According to HSE06 on r²SCAN geometries, an O atom (neighbours In at 2.04 Å (which has 5 O), In at 2.24 Å (5 O), In at 2.26 Å (6 O), In at 2.29 Å (7 O); 2.7 Å from the defect) at an O vacancy (charge 0; the missing O was bonded to 4 In; nearest metals In at 1.6 Å, In at 1.8 Å, In at 2.4 Å, In at 2.5 Å and In at 3.7 Å) in In₂O₃ with an amorphous structure (remark: such values missed their lab check; a learned potential made the glass) has a quadrupole coupling C_Q of ¹⁷O of 3.60 MHz and a field-gradient asymmetry η of 0.34.